* Ca3Al2Ge4 [C2/m]: DFT (r2SCAN) interband ε2 (0.5 eV) 2.4, interband ε2 (0.75 eV) 3.9, interband ε2 (1 eV) 7.1, interband ε2 (1.25 eV) 8.1, interband ε2 (1.5 eV) 20, interband ε2 (2 eV) 25
* orthorhombic CaIn$_2$SnBi$_2$ [Pmc2$_1$]: r²SCAN+rVV10 interband ε2 (3 eV) 14, interband ε2 (5 eV) 4.1
* cubic Mg$_3$Pt$_2$Al [Fd$\bar{3}$m]: DFT (r2SCAN) interband ε2 (0.5 eV) 87, interband ε2 (0.75 eV) 41, interband ε2 (1 eV) 26, interband ε2 (1.25 eV) 18, interband ε2 (1.5 eV) 22, interband ε2 (2 eV) 19
* tetragonal Zr$_3$Ru [P4/mmm]: DFT (r2SCAN) interband ε2 (0.5 eV) 72, interband ε2 (0.75 eV) 55, interband ε2 (1 eV) 34, interband ε2 (1.25 eV) 26, interband ε2 (1.5 eV) 23, interband ε2 (2 eV) 24
* TiCu2Si2 [I4/mmm]: DFT (r2SCAN) interband ε2 (0.5 eV) 63, interband ε2 (0.75 eV) 43, interband ε2 (1 eV) 37, interband ε2 (1.25 eV) 31, interband ε2 (1.5 eV) 28, interband ε2 (2 eV) 24
* tetragonal Mg$_8$Al [I4/mmm]: DFT (r2SCAN) interband ε2 (0.5 eV) 165, interband ε2 (0.75 eV) 72, interband ε2 (1 eV) 46, interband ε2 (1.25 eV) 57, interband ε2 (1.5 eV) 30, interband ε2 (2 eV) 10
* tetragonal NiPdAu [P4/nmm]: DFT (r2SCAN) interband ε2 (0.5 eV) 72, interband ε2 (0.75 eV) 51, interband ε2 (1 eV) 43, interband ε2 (1.25 eV) 32, interband ε2 (1.5 eV) 21, interband ε2 (2 eV) 17
* B2 CaTl: DFT (r2SCAN) interband ε2 (3 eV) 7.7, interband ε2 (5 eV) 6.0
* tetragonal Sc$_2$VAuN [P4/mmm]: DFT (r2SCAN) interband ε2 (0.5 eV) 55, interband ε2 (0.75 eV) 30, interband ε2 (1 eV) 21, interband ε2 (1.25 eV) 23, interband ε2 (1.5 eV) 22, interband ε2 (2 eV) 16
* orthorhombic La$_2$AuGe$_3$ [Imm2]: DFT (r2SCAN) interband ε2 (3 eV) 13, interband ε2 (5 eV) 8.3
* MgZnIn14 [P4/mmm]: DFT (r2SCAN) interband ε2 (3 eV) 3.8, interband ε2 (5 eV) 0.82
* V2RhPd [P4/mmm]: DFT (r2SCAN) interband ε2 (3 eV) 22, interband ε2 (5 eV) 8.8
* tetragonal CrFeIr$_2$ [P4/mmm]: DFT (r2SCAN) interband ε2 (3 eV) 32, interband ε2 (5 eV) 7.9
* hexagonal BaSrNi$_4$Si$_2$ [P$\bar{6}$m2]: DFT (r2SCAN) interband ε2 (0.5 eV) 6.7, interband ε2 (0.75 eV) 8.0, interband ε2 (1 eV) 8.9, interband ε2 (1.25 eV) 13, interband ε2 (1.5 eV) 12, interband ε2 (2 eV) 10
* Ti3Nb3Si4 [Amm2]: DFT (r2SCAN) interband ε2 (0.5 eV) 37, interband ε2 (0.75 eV) 45, interband ε2 (1 eV) 41, interband ε2 (1.25 eV) 34, interband ε2 (1.5 eV) 30, interband ε2 (2 eV) 19
* rhombohedral CsLiAuSb [R3m]: r²SCAN+rVV10 interband ε2 (3 eV) 9.2, interband ε2 (5 eV) 4.0
* trigonal Y$_2$CuIn$_3$ [P3m1]: DFT (r2SCAN) interband ε2 (0.5 eV) 4.9, interband ε2 (0.75 eV) 9.2, interband ε2 (1 eV) 26, interband ε2 (1.25 eV) 35, interband ε2 (1.5 eV) 26, interband ε2 (2 eV) 26
* monoclinic Sc$_2$Pd$_2$Ga$_3$Ge [Cm]: DFT (r2SCAN) interband ε2 (3 eV) 13, interband ε2 (5 eV) 9.5
* tetragonal CaSc$_3$Pt$_4$ [P4/mmm]: DFT (r2SCAN) interband ε2 (3 eV) 4.1, interband ε2 (5 eV) 13
* Ca6Zn5Al [Cmmm]: DFT (r2SCAN) interband ε2 (3 eV) 6.2, interband ε2 (5 eV) 4.0
* rock-salt VN [Fm-3m]: DFT (r2SCAN) interband ε2 (3 eV) 12, interband ε2 (5 eV) 7.2
* tetragonal Y$_2$ZrInC [P4/mmm]: DFT (r2SCAN) interband ε2 (0.5 eV) 0.20, interband ε2 (0.75 eV) 1.0, interband ε2 (1 eV) 3.9, interband ε2 (1.25 eV) 11, interband ε2 (1.5 eV) 17, interband ε2 (2 eV) 23
* Pr2InGe2 [P4/mbm]: DFT (r2SCAN) interband ε2 (0.5 eV) 27, interband ε2 (0.75 eV) 22, interband ε2 (1 eV) 26, interband ε2 (1.25 eV) 28, interband ε2 (1.5 eV) 26, interband ε2 (2 eV) 25
* orthorhombic PuAl$_2$Si$_2$ [Imma]: DFT (r2SCAN) interband ε2 (0.5 eV) 41, interband ε2 (0.75 eV) 52, interband ε2 (1 eV) 48, interband ε2 (1.25 eV) 54, interband ε2 (1.5 eV) 47, interband ε2 (2 eV) 34